crystal & case & method & remark & log10[uptake rate on Mo(110) / uptake rate on SiO2] at 150 °C & log10[uptake rate on Mo(110) / uptake rate on SiO2] at 250 °C \\
\hline
bare Mo(110) as against amorphous SiO2 with 4.1 × 10¹⁴ OH/cm² & initial uptake of Mo(C6H6)2 after the inhibitor bis(dimethylamino)dimethylsilane (100 Pa; a layer with a one-molecule gap in each cell wherever it stays), 10 Pa precursor partial pressure & transition-state theory on r2SCAN+rVV10 (no better than guessing on published processes) & this method missed its lab check on sticking probabilities; first steps on ideal surfaces, not a film's selectivity; one patch of a glass that a learned potential made; the slab has a lower form; this approach missed its lab check on selectivity; uptake on Mo(110) may be too high; uptake on SiO2 is rough & 19.6 & 16.8 \\